DFT results

Crystal  Symmetry  Theory  Result
CdK2O2  Pbcn, #60  r²SCAN  density 3.88 g/cm³; energy above competing phases -22 meV/atom; cohesive energy 2.99 eV/atom
Zr2SiAs3  P-4m2, #115  r²SCAN  density 6.49 g/cm³; energy above competing phases 33 meV/atom; cohesive energy 5.01 eV/atom; states at Fermi level 0.26 per eV per atom
CdMg2O3  Immm, #71  r2SCAN+rVV10  density 5.45 g/cm³; energy above competing phases 85 meV/atom; cohesive energy 4.62 eV/atom
Gd4AsSe3  R-3m, #166  r²SCAN  density 7.84 g/cm³; energy above competing phases 8 meV/atom; cohesive energy 5.31 eV/atom; states at Fermi level 0.49 per eV per atom
GaRuHf  P-62m, #189  PBEsol  density 12.22 g/cm³; energy above competing phases -15 meV/atom; states at Fermi level 0.26 per eV per atom
GaTlO2  Ima2, #46  r²SCAN  density 8.09 g/cm³; energy above competing phases -17 meV/atom; cohesive energy 4.22 eV/atom
Ti5NbC3  C2/m  PBEsol  density 5.18 g/cm³; energy above competing phases 42 meV/atom; states at Fermi level 0.67 per eV per atom
Sn2Co2Th  P4/nmm, #129  r²SCAN  density 9.79 g/cm³; energy above competing phases 89 meV/atom; cohesive energy 4.64 eV/atom; states at Fermi level 0.57 per eV per atom
Sn3SrSe4  R-3m, #166  optB86b-vdW  density 5.58 g/cm³; energy above competing phases 30 meV/atom
AlIrTiLi  F-43m, #216  r²SCAN  density 8.11 g/cm³; energy above competing phases -59 meV/atom; cohesive energy 5.03 eV/atom; states at Fermi level 0.80 per eV per atom
barium hexaselenohypodiphosphate  P21/c, #14  r2SCAN+rVV10  density 4.70 g/cm³; energy above competing phases -72 meV/atom; cohesive energy 3.99 eV/atom
Ga3Rb  I-4m2, #119  r2SCAN+rVV10  density 5.05 g/cm³; energy above competing phases -52 meV/atom; cohesive energy 2.71 eV/atom